compound; symmetry; case; functional; remark; surface energy per unit area [J/m^2]
KSc2AsS2; P-3m1; (01-12) surface; r2SCAN+rVV10; -; 0.62
Zr2Si3; Pmma; (111) surface; r2SCAN; -; 1.68
C11b HfPd2; -; (103) surface; r2SCAN; -; 1.90
Zn23Be8SnTe32; P-42m; (110) surface; r2SCAN; -; 0.27
Zn3AsTe2; Imm2; (011) surface; r2SCAN+rVV10; -; 0.29
ReRu2Ir; Cmcm; (021) surface; r2SCAN; -; 3.42
Ga4SnGeS2; I-4; (112) surface; r2SCAN; may be polar; 0.63
Mg3HgSe4; Pm-3m; (211) surface; r2SCAN+rVV10; -; 0.62
RbTiO(OH)3; R-3; (10-14) surface; r2SCAN; -; 0.26
alpha-Ga4GeO8; -; (20-1) surface; r2SCAN; -; 0.90
ZrTiCo4; F-43m; (110) surface; r2SCAN; -; 2.50
Zr9O2N4; P-3c1; (10-10) surface; r2SCAN; -; 2.05
BiCu16Zn7AlSi7Te32; Cm; (001) surface; r2SCAN; may be polar; 0.38
Rb2Na; P6_3/mmc; (10-11) surface; r2SCAN+rVV10; -; 0.09
Ti2Ir2PtZn; C2/m; (11-2) surface; PBEsol; -; 2.05
BeF2; Cmcm; (021) surface; r2SCAN+rVV10; -; 0.22